Computed values

According to PET-OMat-S (machine-learned potential), Bi3SbS2Te4 (Cm, monoclinic) (remark: doubtful: it relaxed to a cell whose proportions differ from the given one's by over 8%; without LO-TO splitting) has a top optical phonon of 241 cm-1.